DFT results

a-InZnO (In:Zn = 1:2), Zn atom (bonded to 4 O at 1.98 to 1.99 Å), quenched structure 7, no defects by r2SCAN with semicore states (remark: such values missed their lab check; a learned potential made the glass; the sign means little, as η is near 1) → ⁶⁷Zn quadrupole coupling constant (C_Q) 12.7 MHz
adsorbate-free Pd(111), surface Pd atom (bonded to 9 Pd, and to Al of the adsorbate; level with the adsorbate-free surface's top heavy atom; one of 3 alike) beside reacted AlEt3 (split into C2H5Al (on Pd) and 2 × C2H5 (on Pd)), adsorption density 0.95 nm⁻² by RPBE ΔSCF on r2SCAN+rVV10 geometries (remark: its lab check passed, but had no case like this; other products may be lower) → Pd 3d5/2 binding energy (referenced to the Fermi level, calibrated to one measured line) 335.41 eV, XPS chemical shift of Pd 3d5/2 from the substrate component 0.32 eV